Simulation summary

Calculations on MoSi2 thermal ALD with alternating Mo(CO)6 and SiH4 pulses, Mo(CO)6 first, on Si-terminated tetragonal MoSi2(112) (doses: 10 Pa for 2 s then 100 Pa for 10 s, with 5 s purges) with a mean-field microkinetic model on optB88-vdW//rev-vdW-DF2 (worse than guessing on published processes) (remark: this model missed its lab check; the model has no sink for the precursor's carbon, so any that stays limits growth; saturation is unsure, as dense layers rebuild the surface; no growth of MoSi2, with solid SiC favoured; that may be false, as this functional puts deposition too far uphill) yield a net growth per cycle (GPC) of Mo at 200 °C of 0.00 atoms/nm² and a net growth per cycle (GPC) of Si at 200 °C of 0.00 atoms/nm².